## bare wurtzite ZnO(10-10), etch step PF3(g) → F (on 2 Zn) + PF2 (on 1 O and 1 Zn) (PF3 breaking its P-F bond), 1.34 nm² cell
r2SCAN+rVV10 results
remark: the saddle covers only a later part of the step
scissile F–P bond length in the transition structure: 2.41 Å